crystal & symmetry & theory & energy of mixing from SrCuBi and SrCuSb in the P63/mmc structure [meV/atom] \\
\hline
Sr4Cu4Bi3Sb & Imm2 & HSE & 1.524 \\